DFT results

crystal, symmetry, theory, unscreened Drude plasma frequency ħω_p [eV], minimum unscreened ħω_p over polarizations [eV], lowest-energy plasmon [eV], −ε_1/ε_2 at 633 nm, absorptance averaged over the solar spectrum in the opaque limit [%], visible transmittance T_vis at a film thickness of 10 nm [%]
HfTiAs, I4/mmm, r2SCAN, 3.81, 2.19, 19.48, 0.06, 44, 26